Calculated properties

* 4H-silicon carbide, boron-for-carbon substitution next to a phosphorus-for-silicon substitution (BC–PSi), 4H polytype, charge +1, spin 1/2, on the quasi-cubic site of C and the quasi-cubic site of Si, about C1 symmetry, nucleus: Si with 3 C at 1.88 to 1.90 Å and 1 B at 1.95 Å, 1.95 Å from the atom with the most spin: DD-PBE0 on HSE06 geometries (remark: the isotropic part lacks core polarization) ²⁹Si isotropic hf coupling (Axx + Ayy + Azz)/3 17.0 MHz, anisotropic ²⁹Si hyperfine constant b (A∥ = a + 2b) 0.36 MHz